r2SCAN predicts that La2YCo2B2N3 (I4/mmm, No. 139) has a states at the Fermi level of 0.24 per eV per atom. r²SCAN+U predicts that Sr3Fe2RhO9 (P4/mmm, No. 123) has a states at the Fermi level of 0.19 per eV per atom. r2SCAN gives NiRu2 (Cmcm, No. 63) a states at the Fermi level of 1.12 per eV per atom. r2SCAN predicts that Ca2Pd5Zn2In (P4/mbm, No. 127) has a states at the Fermi level of 0.29 per eV per atom. r2SCAN predicts that Ca3Pd2Au (P4/mmm) has a states at the Fermi level of 0.34 per eV per atom. r2SCAN gives SrCu6Al6 (Immm, No. 71) a states at the Fermi level of 0.28 per eV per atom. r2SCAN predicts that Sc2VCo3 (R-3m, No. 166) has a states at the Fermi level of 0.67 per eV per atom. r2SCAN gives MnNi14Ga (Amm2) a states at the Fermi level of 1.00 per eV per atom. r2SCAN gives ScZrRhPd (F-43m, No. 216) a states at the Fermi level of 0.77 per eV per atom. r2SCAN gives Mg2Ag4Ga5 (Immm) a states at the Fermi level of 0.33 per eV per atom. r²SCAN+rVV10 predicts that La3PSe2 (Immm, No. 71) has a states at the Fermi level of 0.43 per eV per atom. r²SCAN+U gives Y2FeIrO7 (Imma) a states at the Fermi level of 0.087 per eV per atom. r2SCAN predicts that GdAg6O8Cl (Fm-3m, No. 225) has a states at the Fermi level of 0.60 per eV per atom. r2SCAN predicts that ordered Ta0.5Nb0.5Mo (F-43m, No. 216) has a states at the Fermi level of 0.64 per eV per atom. r2SCAN gives GdCd2 (P6/mmm) a states at the Fermi level of 0.61 per eV per atom. r²SCAN+U predicts that SnV6O12 (R-3) has a states at the Fermi level of 0.25 per eV per atom. r²SCAN+rVV10 predicts that La4SiTe3 (P2/c) has a states at the Fermi level of 0.43 per eV per atom. r2SCAN gives CaRu4B4 (P42/nmc, No. 137) a states at the Fermi level of 0.79 per eV per atom. r2SCAN predicts that TaVPt2 (Cmmm, No. 65) has a states at the Fermi level of 0.52 per eV per atom. r2SCAN gives Ca2IrIn3 (P63/mmc) a states at the Fermi level of 0.45 per eV per atom. r2SCAN gives Rh2Al (Cmcm) a states at the Fermi level of 0.66 per eV per atom. r2SCAN gives LaNi3Al9 (R32) a states at the Fermi level of 0.21 per eV per atom. r2SCAN gives HfTa3C4 (Pm-3m, No. 221) a states at the Fermi level of 0.27 per eV per atom. r2SCAN predicts that Ca3NiPt8 (R-3m, No. 166) has a states at the Fermi level of 0.56 per eV per atom. r2SCAN predicts that Ca3Al4Si2 (P-62m, No. 189) has a states at the Fermi level of 0.40 per eV per atom. r2SCAN gives Y3Pd8In (R3m, No. 160) a states at the Fermi level of 0.60 per eV per atom. r2SCAN predicts that AgIn8Ga2 (Immm, No. 71) has a states at the Fermi level of 0.42 per eV per atom. r2SCAN predicts that DyAgGe (P-62m, No. 189) has a states at the Fermi level of 0.099 per eV per atom. r2SCAN gives Sc3PdAl3Si2 (P-62m, No. 189) a states at the Fermi level of 0.40 per eV per atom. r2SCAN predicts that Y2Ni3Cu4 (Fmmm, No. 69) has a states at the Fermi level of 0.62 per eV per atom. r2SCAN predicts that ScAl3 (R-3m) has a states at the Fermi level of 0.29 per eV per atom. r2SCAN predicts that AuHf4N2S (P-6m2, No. 187) has a states at the Fermi level of 0.31 per eV per atom.